compound	space group	system	method	remark	result
Ni8In2P	P4/mmm, no. 123	-	r²SCAN+SOC	-	average DOS within approximately ±0.4 eV of the Fermi level 0.781 states/eV per atom
Y4Ag4SeS3Te4	Pm, no. 6	-	r²SCAN+D3(BJ)	-	cell volume per atom 25.7 Å^3/atom
NaH2I	P21/m, no. 11	two-dimensional crystal, 3-layer stack	DFT (LDA)	-	ionisation energy 6.14 eV
La2IrPd	P4/mmm, no. 123	-	PET-OMAD-S (machine-learned potential)	-	lowest ω_opt(Γ) (< 0 if imaginary) 40.91 cm-1
CrCo5	Amm2	(010) surface, 4.9 Å film	DFT-PBEsol	-	average DOS within approximately ±0.2 eV of the Fermi level 1.454 states/eV per atom; degree of spin polarisation around E_F -39.13 %; max. atomic spin moment m_s 1.880 Bohr magnetons
Ti2OF5	Imm2	Nb substituting for Ti, 1 in 8	DFT-HSE06	doubtful: the cells may differ in a second way, such as a distortion that only some of them made, so their differences needn't come from the stated change	average DOS within approximately ±0.4 eV of the Fermi level 0.009 states/eV per atom; max. atomic spin moment m_s 0.736 Bohr magnetons
TaNiAl2	-	film, in (110) orientation,, around 8 Å in thickness, indices relative to the ordered structure's axes, outermost Al exchanged for Ti	DFT-PBEsol	-	average DOS within approximately ±0.2 eV of the Fermi level 0.894 states/eV per atom
Ti2NbGe6	-	(001) film, about 14 Å thick ({0001} on the underlying hexagonal axes), with Zr for the outermost Ti	HISS	-	theoretical band gap 0.00 eV